DFT results

Compound & Space group & Functional & Remark & Result & experiment \\
\hline
CInTi₂Zr & P4/mmm & N12 & - & lowest Γ-point phonon frequency excluding acoustic modes (imaginary reported as negative) 118.5 cm^-1 & - \\
Ca₂Nb₂O₇ & C2/m & GGA-PBEsol & doubtful & hole conductivity effective mass (directional harmonic mean) 1.772 m0 & - \\
ZnWSe4 & C2/c & SOGGA & - & electronic density of states near the Fermi level (within about 0.4 eV) 0.296 states/eV per atom & - \\
zinc-blende GaSb & F-43m & DD-RSH-CAM & - & calculated band gap 0.73 eV & band gap 0.7 eV (sphalerite) \\